Computed values

DD-RSH-CAM gives Ag_i in silver bismuth oxide (Ag3BiO3) (space group I41, #80) (remark: further charges may be stable) a (+/-) level relative to the valence band maximum of 2.45 eV and a (+/-) level's depth below the conduction band minimum of 0.52 eV.